Computed values

When LaNiO₂(O₂) [P-1] is calculated with r2SCAN+U (remark: without scattering by spins), the κph,a (300 K, r2SCAN+U BTE) is 7.47 W m-1 K-1, the κ_lat,b (300 K, BTE, r²SCAN+U) is 6.99 W m-1 K-1, the κph ∥ c (300 K, BTE, r2SCAN with Hubbard U) is 5.48 W m-1 K-1, the maximum directional κL at room temperature from the r2SCAN+U phonon Boltzmann transport equation is 10.17 W m-1 K-1 and the κl,avg (300 K, isotopically pure, BTE, r²SCAN+U) is 7.20 W m-1 K-1.
When PbCu₂WO₆ [Cmcm] is calculated with r2SCAN+U (remark: without scattering by spins), the κph,a (300 K, r2SCAN+U BTE) is 2.48 W m-1 K-1, the κ_lat,b (300 K, BTE, r²SCAN+U) is 1.39 W m-1 K-1, the κph ∥ c (300 K, BTE, r2SCAN with Hubbard U) is 4.50 W m-1 K-1, the maximum directional κL at room temperature from the r2SCAN+U phonon Boltzmann transport equation is 4.50 W m-1 K-1 and the κl,avg (300 K, isotopically pure, BTE, r²SCAN+U) is 2.80 W m-1 K-1.
When CoFe₃(PO₄)₄ [Pm] is calculated with r2SCAN+U (remark: without scattering by spins), the κph,a (300 K, r2SCAN+U BTE) is 6.88 W m-1 K-1, the κ_lat,b (300 K, BTE, r²SCAN+U) is 6.77 W m-1 K-1, the κph ∥ c (300 K, BTE, r2SCAN with Hubbard U) is 6.86 W m-1 K-1, the maximum directional κL at room temperature from the r2SCAN+U phonon Boltzmann transport equation is 6.92 W m-1 K-1 and the κl,avg (300 K, isotopically pure, BTE, r²SCAN+U) is 6.84 W m-1 K-1.
When BaCuO2 [Cmcm] is calculated with r2SCAN+U (remark: without scattering by spins), the κph,a (300 K, r2SCAN+U BTE) is 4.12 W m-1 K-1, the κ_lat,b (300 K, BTE, r²SCAN+U) is 4.81 W m-1 K-1, the κph ∥ c (300 K, BTE, r2SCAN with Hubbard U) is 7.93 W m-1 K-1, the maximum directional κL at room temperature from the r2SCAN+U phonon Boltzmann transport equation is 7.93 W m-1 K-1 and the κl,avg (300 K, isotopically pure, BTE, r²SCAN+U) is 5.64 W m-1 K-1.